{"compound": "gaseous MnCp(C2Me2)(CO)", "system": "name: (2-butyne)(carbonyl)(cyclopentadienyl)manganese", "method": "ωB97M-V//ωB97X-D3(BJ)", "remark": "a ground state's spin is unsure", "spin multiplicity of the lowest electronic state": 3}
{"compound": "gaseous Ru(CH3O)F4", "method": "ωB97M-V//ωB97X-D3(BJ)", "spin multiplicity M of the ground electronic state": 4}
{"compound": "gaseous Cr(CO)5(N2)⁻", "system": "in loosely held pieces, anion of: pentacarbonyl(dinitrogen)chromium", "method": "ωB97M-V//ωB97X-D3(BJ)", "spin multiplicity of the lowest electronic state": 2}
{"compound": "gaseous Ag(MeCp)⁺", "system": "cation of: (methylcyclopentadienyl)silver", "method": "ωB97M-V//ωB97X-D3(BJ)", "spin multiplicity of the lowest electronic state": 2}
{"compound": "gaseous Ru(NH2)F4", "method": "ωB97M-V//ωB97X-D3(BJ)", "spin multiplicity M of the ground electronic state": 2}
{"compound": "gaseous CoCp(CO)(thf)⁺", "system": "cation of: carbonyl(cyclopentadienyl)(tetrahydrofuran)cobalt", "method": "ωB97M-V//ωB97X-D3(BJ)", "spin multiplicity of the lowest electronic state": 2}
{"compound": "gaseous Co(acac)(CO)⁻", "system": "anion of: (acetylacetonato)(carbonyl)cobalt", "method": "ωB97M-V//ωB97X-D3(BJ)", "remark": "spin-contaminated", "spin multiplicity of the lowest electronic state": 2}
{"compound": "gaseous CoH(Me-amd)", "system": "Me-amd: N,N'-dimethylacetamidinate", "method": "ωB97M-V//ωB97X-D3(BJ)", "spin multiplicity M of the ground electronic state": 4}
{"compound": "gaseous Mn(CH3S)Cp", "method": "ωB97M-V//ωB97X-D3(BJ)", "spin multiplicity M of the ground electronic state": 6}
{"compound": "gaseous Ir(iPr-amd)(C2H4)⁻", "system": "anion of: (N,N'-diisopropylacetamidinato)(ethylene)iridium", "method": "ωB97M-V//ωB97X-D3(BJ)", "spin multiplicity of the lowest electronic state": 2}